Simulation summary

* KAlBr4 (space group I41/a): r2SCAN, of the electrons alone birefringence 0.007, refractive index 1.671
* thallium bismuth sulfide (space group R-3m, no. 166): DFT (r2SCAN) static permittivity 105.6
* CdIn2Se4 (space group P-42m): r2SCAN+rVV10 hole mass in the heaviest direction 1.24 mₑ, holes' distance to the next band at their edge 0.31 eV, electrons' least distance to the next band, among the states near their edge 1.34 eV, holes' least distance to the next band, among the states near their edge 0.00 eV, distance from the electrons' edge to the other spin's 0.00 eV, distance from the holes' edge to the other spin's 0.00 eV
* FeOsP<sub>8</sub> (space group C2, no. 5): DFT (r2SCAN) theoretical band gap 0.98 eV
* KNbWO<sub>6</sub> (space group Pnma, no. 62): DFT (r2SCAN) (remark: without LO-TO splitting) top optical phonon 975 cm-1
* Pb<sub>3</sub>GeBr<sub>8</sub> (space group R-3m, no. 166): vdW-DF3-opt2 energy of formation -0.80 eV/atom
* Zr<sub>5</sub>CdPb<sub>3</sub> (space group P6<sub>3</sub>/mcm, no. 193): PBEsol, Reuss's bound at 300 K Reuss bulk modulus at 300 K by PBEsol 103.8 GPa
* vanadium antimonide (space group Cmcm, no. 63): DFT (r2SCAN) density 6.82 g/cm³, energy above competing phases -19 meV/atom, cohesive energy 3.88 eV/atom, states at Fermi level 0.18 per eV per atom